DFT results

Calculations on interstitial H in ordered In₀.₅Ga₁.₅O₃ (Cm) with DFT-HSE06 (remark: The perfect crystal gains by a distortion that a defect or a carrier set off in another calculation, so it is probably unstable at 0 K, and these numbers are for the undistorted form) yield a transition level above valence band (+1/0) of 3.33 eV and a transition level below conduction band (+1/0) of 0.02 eV. Calculations on P vacancy in Ba3Sn2P4 (P21/c) (site 4e at 0.07 0.68 0.2) with DD-RSH-CAM (remark: further charges may be stable) yield a transition level above valence band (+1/0) of 1.41 eV and a transition level below conduction band (+1/0) of 0.02 eV.